DFT results

r²SCAN gives BaY2O4 (space group Fd-3m, no. 227) a bulk modulus of 112 GPa.
r²SCAN gives Ba3Sr2Ca4Mg3Si6O24 (space group P3, no. 143) an electron density of states mass of 0.43 m_e, an effective density of conduction states at 300 K of 7.2e+18 per cm³, a distance to the next conduction band of 0.17 eV, a hole mass of 14 m_e, a hole density of states mass of 9.1 m_e and an effective density of valence states at 300 K of 6.9e+20 per cm³.